Simulation summary

crystal	space group	theory	remark	result
Li4TiF7	Imm2	r2SCAN+U	-	net magnetic moment 0.08 μB per atom
Mg3Pt12In	P4/mmm	r²SCAN	-	width of hyperbolic range 0.00 eV; mean interband ε2 from 800 to 2500 nm 36
cubic perovskite CsAuCl3	-	r2SCAN+rVV10	-	unscreened plasma energy of free electrons 3.86 eV; lowest plasmon 2.06 eV; width of clear window above plasmon 1.02 eV; plasmonic quality −ε1/ε2 at 633 nm 0.83; sunlight absorbed by an opaque piece 48 %; daylight through a 10 nm film 93 %
GeAs2Se4	R-3m	r2SCAN+rVV10	-	shear modulus 29.2 GPa; Young's modulus 71.8 GPa; Poisson ratio 0.23; density 5.63 g/cm³; hydrostatic bulk modulus 39.4 GPa; universal anisotropy index 1.3
MgAu6Ge	I4/mmm	r²SCAN	-	plasma frequency 6.32 eV; rms Fermi velocity 9.43 ×10⁵ m/s; resistivity times mean free path 12.2 ×10⁻¹⁶ Ω m²; lowest plasma frequency 5.60 eV; highest plasma frequency 6.65 eV; resistivity times mean free path along best axis 11.5 ×10⁻¹⁶ Ω m²
TiMnSn	P63/mmc	r²SCAN	-	states at Fermi level with spin-orbit coupling 0.57 per eV per atom
ErPt2Si2	I4/mmm	r²SCAN	elastically unstable	elastic constant (C11) 219 GPa; elastic constant (C12) 84.2 GPa; elastic constant (C13) 155 GPa; elastic constant (C33) 271 GPa; elastic constant (C44) 69.9 GPa; elastic constant (C66) -19.5 GPa
CaFeTa2N4	Cmcm	r²SCAN	-	mean Bader basin volume (Ca) 10.9 Å³; mean Bader basin volume (Fe) 9.0 Å³; mean Bader basin volume (Ta) 10.5 Å³; mean Bader basin volume (N) 12.0 Å³